Within r2SCAN ΔSCF on r2SCAN+rVV10 geometries, a surface Mg atom (bonded to 5 O, and to N of the adsorbate; 0.3 Å above the adsorbate-free surface's top heavy atom) beside the adsorbed product of the step SiMe3(NMe2) → SiMe3* + NMe2* on clean MgO(100) surface (adsorbate coverage of 0.71 per nm²) (remark: its lab check passed, but had no case like this; the product may have lower forms) is found to have a core-level Mg 2p3/2 binding-energy shift (relative to the substrate's own line) of 0.04 eV, an initial-state part of the Mg 2p3/2 shift (relative to the substrate's own line) of -0.05 eV and a final-state (screening) part of the Mg 2p3/2 shift (relative to the substrate's own line) of 0.09 eV.